Simulation summary

Task: estimate the DFT-r2SCAN result for Ir1 Mg1 Sc1 [P-62m, hexagonal].
Answer: N(E_F) 0.45 per eV per atom